a ZrIr3/Ge(110) stack was studied in DFT (r2SCAN), where its areal energy density of the interface equals 0.00 J m⁻².
Within DFT (r2SCAN), a Zr3Au/ZnO(10-10) stack is found to have an areal energy density of the interface of -3.91 J m⁻².